Simulation summary

With revTPSS, we obtain for an isolated sheet of Janus SnSSe [P3m1] (thickness 1 layer) a hole mass (harmonic mean over directions) of 0.355 m_e.